DFT results

Calculations on a slab model of the tetragonal Hf0.5Zr0.5O2 (101) surface (P42/nmc, free-standing, 2 cation layers) (indexed on a 3.6 × 3.6 × 5.2 Å cell, Hf and Zr in alternate planes, with 4 × (O replaced by 2 F) on each face per 45 Å² cell) with r2SCAN+rVV10 (remark: not checked against measurements) yield an energy of the crystal that it was cut from relative to the bulk monoclinic (P21/c) phase of 94.9 meV per cation.

With DFT (LDA), we obtain for Ge-doped polar orthorhombic (Pca2_1) Hf0.5Zr0.5O2 with Ge on 6.25% of the cation sites and uncompensated vacancies on 3.12% of the O sites (stress-free, one quasi-random Hf15Zr15Ge2O62 cell) (remark: not checked against measurements) a Hill bulk modulus of 165 GPa and a Hill shear modulus of 99 GPa.